{"formula": "Ba2O6TiZr", "sg": "Fm-3m, No. 225", "xc": "DFT (PBEsol)", "formation energy per atom [eV/atom]": -3.31}
{"formula": "galena (lead sulfide)", "xc": "RPBE", "Poisson's ratio (Hill)": 0.253, "polycrystalline longitudinal sound velocity [km s⁻¹]": 3.512, "speed of sound (shear waves, polycrystal) [km s⁻¹]": 2.021, "θD from elastic constants [K]": 220.4, "measured": "Poisson's ratio = 0.28 (rock salt, ultrasonic sound velocity), longitudinal speed of sound = 3.46 km/s (NaCl type), transverse speed of sound = 1840 m/s, or 1.84 km/s (cubic, 298 K), Debye temperature = 227 K (cubic, single crystal)"}
{"formula": "AgInOTe", "sg": "P3m1, No. 156", "xc": "MACE-MPA-0 (machine-learned potential)", "remark": "doubtful: it relaxed to a cell whose proportions differ from the given one's by over 8%", "elastic tensor component C11 [GPa]": 44.01, "elastic tensor component C12 [GPa]": 41.43, "elastic tensor component C13 [GPa]": 44.16, "elastic tensor component C33 [GPa]": 98.87, "elastic tensor component C44 [GPa]": 2.75}
{"formula": "AlBi2In", "sg": "Amm2, No. 38", "xc": "PBE+D3", "remark": "doubtful: it includes the strain energy of another functional's geometry", "formation energy per atom [eV/atom]": 0.09}